Calculated properties

Cu2AlBS4 (I-4, no. 82) by r2SCAN => lattice thermal conductivity along a at 300 K by the Boltzmann equation in r2SCAN 6.73 W/(m K), lattice thermal conductivity along b at 300 K by the Boltzmann equation in r2SCAN 6.73 W/(m K), lattice thermal conductivity along c at 300 K by the Boltzmann equation in r2SCAN 8.03 W/(m K), free path beyond which half of the heat is carried at 300 K by the Boltzmann equation in r2SCAN 180.1 nm, mean lattice thermal conductivity with one isotope of each element at 300 K by the Boltzmann equation in r2SCAN 7.22 W/(m K), share of the heat-carrying phonons' scattering that is by four-phonon collisions at 300 K by the Boltzmann equation in r2SCAN 9.0 %
BaCaGe (Pnma, no. 62) by r2SCAN => lattice thermal conductivity along a at 300 K by the Boltzmann equation in r2SCAN 1.22 W/(m K), lattice thermal conductivity along b at 300 K by the Boltzmann equation in r2SCAN 1.49 W/(m K), lattice thermal conductivity along c at 300 K by the Boltzmann equation in r2SCAN 1.31 W/(m K), free path beyond which half of the heat is carried at 300 K by the Boltzmann equation in r2SCAN 30.3 nm, mean lattice thermal conductivity with one isotope of each element at 300 K by the Boltzmann equation in r2SCAN 1.35 W/(m K), share of the heat-carrying phonons' scattering that is by four-phonon collisions at 300 K by the Boltzmann equation in r2SCAN 7.6 %